When Li2ZnSnF6 in R3 is calculated with r2SCAN, the electron eff. mass (ab plane) is 0.89 m₀ and the electron m* (∥ c) is 0.66 m₀.

We ran r2SCAN+rVV10 on PbCl2-type barium bromide and found that its electron m* (∥ c) is 0.62 m₀, its conduction-band effective mass along a is 0.65 m₀ and its me* along b is 0.71 m₀.

We ran r2SCAN+rVV10 on C15H10BrClO3 in P-1 and found that its electron effective mass at 28° from [1−10] is 6.7 m₀, its electron effective mass at 19° from [11−1] is 9.7 m₀ and its electron effective mass at 22° from [111] is 12 m₀.

When KCoS2 in P-3m1 is calculated with r2SCAN, the electron eff. mass (ab plane) is 0.61 m₀ and the electron m* (∥ c) is 1.6 m₀.

We ran r2SCAN on Ir1 O6 Sr3 Zn1 in C2/c, no. 15 and found that its electron effective mass me* at 41° from the (001) normal is 2.1 m₀, its me* along b is 7.4 m₀ and its electron effective mass at 41° from the a axis is 9.3 m₀.

When B2 Ba2 O6 Sr1 in R-3m, no. 166 is calculated with r2SCAN, the electron eff. mass (ab plane) is 0.72 m₀ and the electron m* (∥ c) is 0.42 m₀.

We ran r2SCAN on Ba2 Br1 Gd1 O3 in P4/nmm, no. 129 and found that its electron eff. mass (ab plane) is 0.56 m₀ and its electron m* (∥ c) is 6.8 m₀.

We ran r2SCAN+U on ZnFeCrO4 spinel in Imma, no. 74 and found that its conduction-band effective mass along a is 1.1 m₀, its me* along b is 3.5 m₀ and its electron m* (∥ c) is 44 m₀.

When Nb1 P2 Se8 in P-4n2, no. 118 is calculated with r2SCAN+rVV10, the electron eff. mass (ab plane) is 1.9 m₀ and the electron m* (∥ c) is 3.3 m₀.

We ran r2SCAN on F13 Na5 Ti2 in C2/m, no. 12 and found that its me* along b is 11 m₀, its conduction-band effective mass normal to the (001) plane is 11 m₀ and its conduction-band effective mass along a is 37 m₀.

When P1 Pb1 Se4 Tl1 in Pna2_1, no. 33 is calculated with r2SCAN+rVV10, the me* along b is 0.36 m₀, the conduction-band effective mass along a is 0.41 m₀ and the electron m* (∥ c) is 0.46 m₀.

When Fr1 O4 Tc1 in I4_1/amd, no. 141 is calculated with r2SCAN, the electron eff. mass (ab plane) is 2.7 m₀ and the electron m* (∥ c) is 6.7 m₀.

When Br8 Pb2 Sn1 Sr1 in P2/m, no. 10 is calculated with r2SCAN+rVV10, the me* along b is 0.35 m₀, the electron effective mass at 8° from the c axis is 0.83 m₀ and the effective mass of electrons at an angle of 8° to the normal of the (100) plane is 3.1 m₀.

When double perovskite LiPr2RuO6 is calculated with r2SCAN, the electron effective mass at 21° from [101] is 1.9 m₀, the me* along b is 3.8 m₀ and the electron effective mass at 14° from [10−1] is 4.9 m₀.

We ran r2SCAN+U on K1 O12 P3 V2 in Cc, no. 9 and found that its electron m* (∥ c) is 6.4 m₀, its me* along b is 16 m₀ and its electron effective mass perpendicular to the bc plane is 23 m₀.

We ran r2SCAN+rVV10 on C4H11Br2N in Pnma, no. 62 and found that its conduction-band effective mass along a is 1.3 m₀, its me* along b is 3.9 m₀ and its electron m* (∥ c) is 6.0 m₀.

When At1 Bi1 Ca1 O2 in I4mm, no. 107 is calculated with r2SCAN, the electron eff. mass (ab plane) is 0.25 m₀ and the electron m* (∥ c) is 0.88 m₀.

We ran r2SCAN+U+rVV10 on C2H9MnNO7P2 in Cc, no. 9 and found that its electron effective mass at 5° from [10−1] is 0.68 m₀, its me* along b is 0.73 m₀ and its electron effective mass at 30° from [101] is 0.74 m₀.

We ran r2SCAN+rVV10 on Ba5 O2 Sb2 in C2/m, no. 12 and found that its electron effective mass at 19° from [101] is 0.53 m₀, its electron effective mass at 13° from [10−1] is 1.0 m₀ and its me* along b is 4.0 m₀.

We ran r2SCAN on Na2Cr2SiS6 in C2/m and found that its conduction-band effective mass along a is 1.0 m₀, its me* along b is 2.9 m₀ and its conduction-band effective mass normal to the (001) plane is 15 m₀.

We ran r2SCAN+rVV10 on RaMnS2 in Cmcm and found that its conduction-band effective mass along a is 0.45 m₀, its me* along b is 0.84 m₀ and its electron m* (∥ c) is 1.4 m₀.

We ran r2SCAN+U+rVV10 on Cl6 Pa1 Ti1 in C2/m, no. 12 and found that its effective electron mass m*e (∥ [10−1]) is 1.6 m₀, its me* along b is 41 m₀ and its effective electron mass m*e (∥ [101]) is 44 m₀.

When Al1 H6 K1 Mn1 in P-6m2, no. 187 is calculated with r2SCAN, the electron eff. mass (ab plane) is 2.8 m₀ and the electron m* (∥ c) is 1.8 m₀.

We ran r2SCAN on CsCuGaF6 in Imma and found that its conduction-band effective mass along a is 4.8 m₀, its me* along b is 38 m₀ and its electron m* (∥ c) is 45 m₀.

When Eu1 H2 N1 O5 in P2_1, no. 4 is calculated with r2SCAN+rVV10, the me* along b is 31 m₀.

When O6 Ra3 Rh1 in C2/m, no. 12 is calculated with r2SCAN, the me* along b is 1.3 m₀, the electron effective mass at 8° from the c axis is 2.1 m₀ and the effective mass of electrons at an angle of 8° to the normal of the (100) plane is 6.9 m₀.

We ran r2SCAN on Ag1 Se2 V1 in Pbcm, no. 57 and found that its electron m* (∥ c) is 0.51 m₀, its me* along b is 1.3 m₀ and its conduction-band effective mass along a is 3.3 m₀.

When ordered ZrTe0.5S1.5 in C2/m, no. 12 is calculated with r2SCAN+rVV10, the electron effective mass at 2° from the c axis is 0.45 m₀, the me* along b is 0.93 m₀ and the effective mass of electrons at an angle of 2° to the normal of the (100) plane is 2.3 m₀.

We ran r2SCAN on O5 Sb1 V1 in C2/c, no. 15 and found that its electron effective mass at 6° from the c axis is 1.1 m₀, its me* along b is 1.2 m₀ and its effective mass of electrons at an angle of 6° to the normal of the (100) plane is 1.9 m₀.

We ran r2SCAN+rVV10 on C16H16N4O3 in P-1, no. 2 and found that its electron effective mass at 2° from the a axis is 17 m₀.

When Ca1 Mn1 Se3 Sr1 in Cmcm, no. 63 is calculated with r2SCAN+rVV10, the conduction-band effective mass along a is 0.46 m₀, the me* along b is 0.77 m₀ and the electron m* (∥ c) is 0.85 m₀.

When Ce1 Na1 Se4 in P4/nbm, no. 125 is calculated with r2SCAN+rVV10, the electron eff. mass (ab plane) is 0.59 m₀ and the electron m* (∥ c) is 23 m₀.